DFT results

GeSi3 (space group P2/m) by LDA -> calculated band-gap energy 0.35 eV